First-principles data

PBE+rVV10L predicts that a neutral S vacancy (site 1 of 3) in W2S3Se in P3m1 (24-atom cell) has a calculated widest gap near the Fermi level of 0.221 eV and a calculated gap between filled and empty levels of 0.221 eV.
HSE06@PBE gives neutral Ga on the In site (site 1 of 3) in Al1 Ga2 In3 N6 in P3m1 (supercell size: 36 atoms) a calculated widest gap near the Fermi level of 1.338 eV and a calculated gap between filled and empty levels of 1.338 eV.
GGA-PBEsol predicts that a neutral vacant K site (site 2 of 2) in potassium tungstate (K₂WO₄) in C2/m (supercell size: 28 atoms) has a calculated widest gap near the Fermi level of 4.662 eV and a calculated gap between filled and empty levels of 0.000 eV.
r²SCAN0 gives InAlPSb in P3m1 a calculated widest gap near the Fermi level of 1.833 eV and a calculated gap between filled and empty levels of 1.833 eV.
HSE gives Ge1 Pt2 Si1 Ti2 in P4̄m2 (-0.75% biaxial strain in the (001) plane) a calculated widest gap near the Fermi level of 1.623 eV and a calculated gap between filled and empty levels of 1.623 eV.
PW91 predicts that Bi substituting for Ge (site 1 of 3) in Ge3Si5 in P1 (1 in 12) has a calculated widest gap near the Fermi level of 0.388 eV and a calculated gap between filled and empty levels of 0.000 eV.
GGA-PBEsol gives Ni on the Cr site in O3-type sodium chromium disulfide in R3̄m (substituted fraction x = 1/7) a calculated widest gap near the Fermi level of 0.380 eV and a calculated gap between filled and empty levels of 0.000 eV.
HSE06@PBE gives a 2D sheet of S1 Se1 W1 a calculated widest gap near the Fermi level of 2.277 eV and a calculated gap between filled and empty levels of 2.277 eV.
HSE gives Ge2 Si5 in Imm2 a calculated widest gap near the Fermi level of 1.036 eV and a calculated gap between filled and empty levels of 1.036 eV.
rSCAN predicts that Se on the P site in Br1 Mg2 P1 in Cm (25% Se-doped, at a (112̄0) biaxial strain of -3% (ordered structure's axes)) has a calculated widest gap near the Fermi level of 0.858 eV and a calculated gap between filled and empty levels of 0.000 eV.
When ScN (Fm-3m) is measured, the band gap is 0.9 eV. HSE03 gives zinc-blende scandium nitride in F4̄3m a calculated widest gap near the Fermi level of 3.402 eV and a calculated gap between filled and empty levels of 3.402 eV.
When undoped SiC (4H, P63mc) is measured, the band gap is 3.26 eV (300 K). HSE gives N on the C site (site 2 of 2) in 4H-silicon carbide (substituted fraction x = 1/16) a calculated widest gap near the Fermi level of 2.186 eV and a calculated gap between filled and empty levels of 0.000 eV.
DFT-LDA predicts that Al2 As2 In1 Sb1 in Imm2 has a calculated widest gap near the Fermi level of 0.357 eV and a calculated gap between filled and empty levels of 0.357 eV.
r²SCANh predicts that As substituting for Se in NaLaOSe in R3m (1 in 13) has a calculated widest gap near the Fermi level of 1.520 eV, a calculated gap between filled and empty levels of 1.003 eV, a net spin moment of the cell of 1 μB and a largest spin moment on one atom of 0.339 μB.
r²SCAN+rVV10 predicts that Li1 Rb1 Se1 in P4/nmm has a calculated widest gap near the Fermi level of 2.886 eV and a calculated gap between filled and empty levels of 2.886 eV.
r²SCAN predicts that As on the Se site in Mg2 S3 Se3 Sn1 Zn3 in P31m (substituted fraction x = 1/9) has a calculated widest gap near the Fermi level of 0.458 eV and a calculated gap between filled and empty levels of 0.175 eV.